{"formula": "C5H9Br4FeN2", "sg": "P2_1", "xc": "r2SCAN with spin–orbit coupling", "orbital moment per Fe atom for M ∥ [1 0 −0.59] [μB]": 0.065, "orbital moment per Fe atom for M ∥ [0.55 0 1] [μB]": 0.061}
{"formula": "Fe5RhIr2 intermetallic", "sg": "I4/mmm", "xc": "r2SCAN with spin–orbit coupling", "orbital contribution to the Rh magnetic moment with spins oriented along the c axis [μB]": 0.060, "orbital contribution to the Ir magnetic moment with spins oriented along the c axis [μB]": 0.132, "orbital moment per Rh atom (M ∥ a) [μB]": 0.070, "orbital moment per Ir atom (M ∥ a) [μB]": 0.116}
{"formula": "ScFe6Ge6 (scandium iron germanide)", "sg": "P6/mmm", "xc": "r2SCAN with spin–orbit coupling", "orbital contribution to the Fe magnetic moment with spins oriented along the c axis [μB]": 0.056, "orbital moment per Fe atom (M ∥ a) [μB]": 0.056}
{"formula": "VPd9Ga2", "sg": "P4/mmm", "xc": "r2SCAN with spin–orbit coupling", "orbital contribution to the V magnetic moment with spins oriented along the c axis [μB]": 0.014, "orbital moment per V atom (M ∥ a) [μB]": 0.012}
{"formula": "Cu2Cr3HfSe8 (copper chromium hafnium selenide)", "sg": "R-3m", "xc": "r2SCAN with spin–orbit coupling", "orbital contribution to the Cr magnetic moment with spins oriented along the c axis [μB]": -0.001, "orbital moment per Cr atom (M ∥ a) [μB]": -0.004}
{"formula": "MnInCl2F", "sg": "P4/mmm", "xc": "r2SCAN with spin–orbit coupling", "orbital contribution to the Mn magnetic moment with spins oriented along the c axis [μB]": 0.004, "orbital moment per Mn atom (M ∥ a) [μB]": 0.003}
{"formula": "Ta2Co2Pd intermetallic", "sg": "P4/mbm", "xc": "r2SCAN with spin–orbit coupling", "orbital contribution to the Co magnetic moment with spins oriented along the c axis [μB]": 0.034}
{"formula": "CrAl2 intermetallic", "sg": "Pnma", "xc": "r2SCAN with spin–orbit coupling", "orbital moment per Cr atom (M ∥ a) [μB]": -0.009, "μ_orb of Cr (spins ∥ b) [μB]": -0.010}
{"formula": "ZrMn2Pt9 intermetallic", "sg": "P4/mmm", "xc": "r2SCAN with spin–orbit coupling", "orbital contribution to the Zr magnetic moment with spins oriented along the c axis [μB]": 0.008, "orbital contribution to the Mn magnetic moment with spins oriented along the c axis [μB]": 0.023, "orbital moment per Zr atom (M ∥ a) [μB]": 0.010, "orbital moment per Mn atom (M ∥ a) [μB]": 0.023}
{"formula": "CoRuSe4 (cobalt ruthenium selenide)", "sg": "P2_1/c", "xc": "r2SCAN with spin–orbit coupling", "orbital moment per Co atom for M ∥ [1 0 −0.45] [μB]": 0.059, "orbital moment per Ru atom for M ∥ [1 0 −0.45] [μB]": 0.014, "μ_orb of Ru (spins ∥ b) [μB]": 0.017}
{"formula": "Ca3Mn(SO4)2(OH)6·3H2O", "sg": "P6_3/mmc", "xc": "r2SCAN with spin–orbit coupling", "orbital contribution to the Mn magnetic moment with spins oriented along the c axis [μB]": -0.012}
{"formula": "CoNi4Ir2", "sg": "C2/m", "xc": "r2SCAN with spin–orbit coupling", "orbital moment μ_L of Co with magnetisation parallel to [302] [μB]": 0.083, "orbital moment μ_L of Ir with magnetisation parallel to [302] [μB]": 0.089, "orbital moment μ_L of Co with magnetisation parallel to [1 0 −4] [μB]": 0.100, "orbital moment μ_L of Ir with magnetisation parallel to [1 0 −4] [μB]": 0.107}
{"formula": "Mg6MnO8", "sg": "Fm-3m", "xc": "r2SCAN with spin–orbit coupling", "orbital moment μ_L of Mn with magnetisation parallel to [1 1 −1] [μB]": -0.012, "orbital moment μ_L of Mn with magnetisation parallel to [1 −1 0] [μB]": -0.012}
{"formula": "Y2TiCo2", "sg": "Immm", "xc": "r2SCAN with spin–orbit coupling", "orbital contribution to the Ti magnetic moment with spins oriented along the c axis [μB]": -0.017, "μ_orb of Y (spins ∥ b) [μB]": -0.004, "μ_orb of Ti (spins ∥ b) [μB]": -0.026}
{"formula": "CrFe2Ni9 intermetallic", "sg": "P4/mmm", "xc": "r2SCAN with spin–orbit coupling", "orbital contribution to the Cr magnetic moment with spins oriented along the c axis [μB]": -0.005, "orbital contribution to the Fe magnetic moment with spins oriented along the c axis [μB]": 0.051, "orbital moment per Cr atom (M ∥ a) [μB]": -0.006, "orbital moment per Fe atom (M ∥ a) [μB]": 0.050}
{"formula": "NbMn2Pd9", "sg": "P4/mmm", "xc": "r2SCAN with spin–orbit coupling", "orbital contribution to the Mn magnetic moment with spins oriented along the c axis [μB]": 0.016, "orbital moment per Mn atom (M ∥ a) [μB]": 0.015}
{"formula": "MnAu7 intermetallic", "sg": "I4/mmm", "xc": "r2SCAN with spin–orbit coupling", "orbital contribution to the Mn magnetic moment with spins oriented along the c axis [μB]": -0.002, "orbital moment per Mn atom (M ∥ a) [μB]": 0.005}
{"formula": "TiCoNiGe (titanium cobalt nickel germanide)", "sg": "I-4m2", "xc": "r2SCAN with spin–orbit coupling", "orbital contribution to the Ti magnetic moment with spins oriented along the c axis [μB]": -0.012, "orbital moment per Co atom (M ∥ a) [μB]": 0.035}
{"formula": "Ca2MnPt3Ge4 (calcium manganese platinum germanide)", "sg": "P-4m2", "xc": "r2SCAN with spin–orbit coupling", "orbital contribution to the Mn magnetic moment with spins oriented along the c axis [μB]": 0.010, "orbital moment per Mn atom (M ∥ a) [μB]": 0.012}
{"formula": "CrPd6Te (chromium palladium telluride)", "sg": "P4/mmm", "xc": "r2SCAN with spin–orbit coupling", "orbital contribution to the Cr magnetic moment with spins oriented along the c axis [μB]": 0.017, "orbital moment per Cr atom (M ∥ a) [μB]": 0.022}
{"formula": "ScFe5Ga7 intermetallic", "sg": "Imm2", "xc": "r2SCAN with spin–orbit coupling", "orbital contribution to the Sc magnetic moment with spins oriented along the c axis [μB]": -0.007, "orbital moment per Sc atom (M ∥ a) [μB]": -0.015}
{"formula": "TiMnGa2 intermetallic", "sg": "P4/mmm", "xc": "r2SCAN with spin–orbit coupling", "orbital contribution to the Ti magnetic moment with spins oriented along the c axis [μB]": -0.014, "orbital contribution to the Mn magnetic moment with spins oriented along the c axis [μB]": 0.011, "orbital moment per Mn atom (M ∥ a) [μB]": 0.011}
{"formula": "ScCoSn intermetallic", "sg": "Cmcm", "xc": "r2SCAN with spin–orbit coupling", "orbital contribution to the Sc magnetic moment with spins oriented along the c axis [μB]": -0.008, "μ_orb of Sc (spins ∥ b) [μB]": -0.008}
{"formula": "Co2RuGaC (cobalt ruthenium gallium carbide)", "sg": "P4/mmm", "xc": "r2SCAN with spin–orbit coupling", "orbital contribution to the Co magnetic moment with spins oriented along the c axis [μB]": 0.013}